* clean InSb(110), neutral Zn atom on In's site, 1.80 nm² cell: rev-vdW-DF2//r²SCAN+rVV10 (remark: r2SCAN+rVV10 missed its lab check) segregation energy from the sixth atomic layer to the top atomic layer (negative if favourable) 0.22 eV, segregation energy from the sixth atomic layer to the second atomic layer (negative if favourable) 0.12 eV, segregation energy from the sixth atomic layer to the third atomic layer (negative if favourable) 0.02 eV, segregation energy from the sixth atomic layer to the fourth atomic layer (negative if favourable) 0.00 eV
* clean GaAs (110) facet, neutral Te atom on As's site, surface cell area 1.35 nm²: rev-vdW-DF2//r²SCAN+rVV10 (remark: r2SCAN+rVV10 missed its lab check; may include the trapping of the dopant's carrier) segregation energy from the sixth atomic layer to the top atomic layer (negative if favourable) -0.98 eV, segregation energy from the sixth atomic layer to the second atomic layer (negative if favourable) -0.39 eV, segregation energy from the sixth atomic layer to the third atomic layer (negative if favourable) -0.33 eV, segregation energy from the sixth atomic layer to the fourth atomic layer (negative if favourable) -0.18 eV
* clean GaAs(110) (ε∥ = +3.0%), neutral In atom on Ga's site, surface cell area 1.44 nm²: ωB97M-V//r²SCAN+rVV10 (remark: r2SCAN+rVV10 missed its lab check) segregation energy from the sixth atomic layer to the top atomic layer (negative if favourable) -0.08 eV, segregation energy from the sixth atomic layer to the second atomic layer (negative if favourable) -0.04 eV, segregation energy from the sixth atomic layer to the third atomic layer (negative if favourable) -0.03 eV, segregation energy from the sixth atomic layer to the fourth atomic layer (negative if favourable) 0.01 eV
* clean InP (110) facet, neutral Si atom on P's site, surface cell area 1.47 nm²: r²SCAN+rVV10 (remark: this method missed its lab check) segregation energy from the sixth atomic layer to the top atomic layer (negative if favourable) -0.43 eV, segregation energy from the sixth atomic layer to the second atomic layer (negative if favourable) -0.14 eV, segregation energy from the sixth atomic layer to the third atomic layer (negative if favourable) -0.07 eV, segregation energy from the sixth atomic layer to the fourth atomic layer (negative if favourable) -0.04 eV
* clean InP (110) facet, neutral N atom on P's site, surface cell area 1.47 nm²: rev-vdW-DF2//r²SCAN+rVV10 (remark: r2SCAN+rVV10 missed its lab check) segregation energy from the sixth atomic layer to the top atomic layer (negative if favourable) 0.11 eV, segregation energy from the sixth atomic layer to the second atomic layer (negative if favourable) -0.15 eV, segregation energy from the sixth atomic layer to the third atomic layer (negative if favourable) 0.08 eV, segregation energy from the sixth atomic layer to the fourth atomic layer (negative if favourable) -0.02 eV
* clean AlN (10-10) facet, neutral S atom on N's site, surface cell area 1.23 nm²: r²SCAN+rVV10 (remark: this method missed its lab check; the reference's carrier lies at the surface, so it depends on that one's depth) segregation energy from the sixth atomic layer to the top atomic layer (negative if favourable) -3.26 eV, segregation energy from the sixth atomic layer to the second atomic layer (negative if favourable) -1.03 eV, segregation energy from the sixth atomic layer to the third atomic layer (negative if favourable) -0.77 eV, segregation energy from the sixth atomic layer to the fourth atomic layer (negative if favourable) -0.30 eV
* Cl-covered Ge(110), neutral Sn atom on Ge's site, 1.36 nm² cell: ωB97M-V//r²SCAN+rVV10 (remark: r2SCAN+rVV10 missed its lab check; includes the strain of a crowded layer) segregation energy from the sixth atomic layer to the top atomic layer (negative if favourable) -0.06 eV, segregation energy from the sixth atomic layer to the second atomic layer (negative if favourable) -0.03 eV, segregation energy from the sixth atomic layer to the third atomic layer (negative if favourable) -0.04 eV, segregation energy from the sixth atomic layer to the fourth atomic layer (negative if favourable) -0.03 eV
* clean AlSb (110) facet, neutral Mg atom on Al's site, surface cell area 1.61 nm²: HSE06-D3(BJ)//r²SCAN+rVV10 (remark: r2SCAN+rVV10 missed its lab check; its electronic state is in doubt) segregation energy from the sixth atomic layer to the top atomic layer (negative if favourable) -0.66 eV, segregation energy from the sixth atomic layer to the second atomic layer (negative if favourable) -0.13 eV, segregation energy from the sixth atomic layer to the third atomic layer (negative if favourable) -0.05 eV, segregation energy from the sixth atomic layer to the fourth atomic layer (negative if favourable) -0.02 eV